Computed values

We ran DFT (r2SCAN) on triclinic Ti3CoO7 [P-1] and found that its bulk modulus is 196 GPa.
When tetragonal SnW13V3As [I4mm] is calculated with DFT (r2SCAN), the bulk modulus is 216 GPa.
When tetragonal Mo7TaGe4Si12 [P4/mmm] is calculated with DFT (r2SCAN), the bulk modulus is 196 GPa.
When orthorhombic K2Si2O5 [Pccn] is calculated with DFT (r2SCAN), the bulk modulus is 41 GPa.
We ran DFT (r2SCAN) on monoclinic BiSbO3 [P2_1/c] and found that its bulk modulus is 37 GPa.
When orthorhombic Y5Ge4Te [Pmmn] is calculated with DFT (r2SCAN), the bulk modulus is 74 GPa.
We ran DFT (r2SCAN) on orthorhombic TiSc3C2 [Pmma] and found that its bulk modulus is 99 GPa.
We ran r²SCAN+U on Cu3Ti2Nb2O12 [Pn-3] and found that its bulk modulus is 229 GPa.